Simulation summary

Pd2SnTe3Se3 (space group Cm), neutral Se vacancy (next to 2 Pd and 1 Sn), 27-atom cell; PBEsol; mean outward shift of the defect site's first shell of neighbours: 0.061 Å; largest shift of a host atom: 0.424 Å
NbZn2Al (space group P4/mmm), neutral Al-on-Zn antisite, 32-atom cell; r²SCAN; mean outward shift of the defect site's first shell of neighbours: 0.008 Å; largest shift of a host atom: 0.033 Å
Ba2AuAg3Sn4 (space group P-4m2), neutral Va_Ba, periodic cell with 30 atoms; r²SCAN; mean outward shift of the defect site's first shell of neighbours: -0.014 Å; largest shift of a host atom: 0.134 Å
Hf2NiSi3 (space group Fmmm), neutral Va_Ni, periodic cell with 36 atoms; r²SCAN; mean outward shift of the defect site's first shell of neighbours: -0.267 Å; largest shift of a host atom: 0.274 Å
Ta5CN4 (space group P-6m2), neutral C vacancy, 40-atom cell; r²SCAN; mean outward shift of the defect site's first shell of neighbours: 0.033 Å; largest shift of a host atom: 0.035 Å
ordered Hf2Ge0.5Si0.5 (space group I422), neutral Va_Ge, periodic cell with 24 atoms; r²SCAN; mean outward shift of the defect site's first shell of neighbours: -0.018 Å; largest shift of a host atom: 0.039 Å
V2FeGa (space group Ama2), neutral Fe_V (site 1 of 2), periodic cell with 32 atoms; r²SCAN; mean outward shift of the defect site's first shell of neighbours: -0.009 Å; largest shift of a host atom: 0.057 Å
H2Ti6O13 (space group C2/m), neutral Va_O (site 6 of 7), periodic cell with 42 atoms; HSE06; mean outward shift of the defect site's first shell of neighbours: 0.011 Å; largest shift of a host atom: 0.122 Å
Ba2Au3Sn4Ge (space group P-4m2), neutral Va_Au (5-fold site), periodic cell with 30 atoms; r²SCAN; mean outward shift of the defect site's first shell of neighbours: -0.094 Å; largest shift of a host atom: 0.136 Å
Mg3Ni2In2 (space group R-3m), neutral Ni_Mg (14-fold site), periodic cell with 28 atoms; r²SCAN; mean outward shift of the defect site's first shell of neighbours: -0.078 Å; largest shift of a host atom: 0.177 Å
Ti6Ga2O (space group Fm-3m), neutral Va_O, periodic cell with 36 atoms; r²SCAN; mean outward shift of the defect site's first shell of neighbours: -0.046 Å; largest shift of a host atom: 0.046 Å
RuPt (space group P4/mmm), neutral Va_Pt, periodic cell with 32 atoms; r²SCAN; mean outward shift of the defect site's first shell of neighbours: -0.060 Å; largest shift of a host atom: 0.088 Å
ZrIrAs (space group P31m), neutral Va_As (next to 3 Ir and 6 Zr), periodic cell with 27 atoms; r²SCAN; mean outward shift of the defect site's first shell of neighbours: -0.121 Å; largest shift of a host atom: 0.240 Å
Sr4Zn2AlSi5 (space group P-6m2), neutral Va_Si (site 2 of 4), periodic cell with 36 atoms; r²SCAN; mean outward shift of the defect site's first shell of neighbours: 0.106 Å; largest shift of a host atom: 0.106 Å
LaZnHfAs3 (space group P21/m), neutral As-on-Zn antisite, 24-atom cell; r²SCAN; mean outward shift of the defect site's first shell of neighbours: 0.110 Å; largest shift of a host atom: 0.279 Å
B5N3PAs (space group Imm2), neutral P_As, periodic cell with 50 atoms; r²SCAN; mean outward shift of the defect site's first shell of neighbours: -0.070 Å; largest shift of a host atom: 0.081 Å
Au5Ag2 (space group P-1), neutral Va_Ag, periodic cell with 28 atoms; r²SCAN; mean outward shift of the defect site's first shell of neighbours: -0.043 Å; largest shift of a host atom: 0.072 Å
Sr2InTaO6 (space group C2/m), neutral Va_Sr, periodic cell with 30 atoms; r²SCAN; mean outward shift of the defect site's first shell of neighbours: 0.263 Å; largest shift of a host atom: 0.314 Å
Ga6AlP5As2 (space group Cm), neutral Va_P (site 5 of 5), periodic cell with 42 atoms; HSE06; mean outward shift of the defect site's first shell of neighbours: -0.181 Å; largest shift of a host atom: 0.400 Å
YScAl2N4 (space group P2/m), neutral Al_Y, periodic cell with 32 atoms; r²SCAN; mean outward shift of the defect site's first shell of neighbours: -0.160 Å; largest shift of a host atom: 0.173 Å
ordered In0.5Al0.5P0.375As0.625 (space group Cm), neutral As_Al (next to 1 As and 3 P), periodic cell with 32 atoms; HSE06; mean outward shift of the defect site's first shell of neighbours: 0.124 Å; largest shift of a host atom: 0.193 Å
Y3Pd12Ag (space group P4/mmm), neutral Va_Pd (site 1 of 5), periodic cell with 32 atoms; r²SCAN; mean outward shift of the defect site's first shell of neighbours: -0.016 Å; largest shift of a host atom: 0.024 Å
Y2CI2 (space group R-3m), neutral Va_Y, periodic cell with 35 atoms; r2SCAN+D3(BJ); mean outward shift of the defect site's first shell of neighbours: 0.271 Å; largest shift of a host atom: 0.271 Å
CrPtPd6 (space group P4/mmm), neutral Pd vacancy (site 2 of 2), 32-atom cell; r²SCAN; mean outward shift of the defect site's first shell of neighbours: -0.054 Å; largest shift of a host atom: 0.077 Å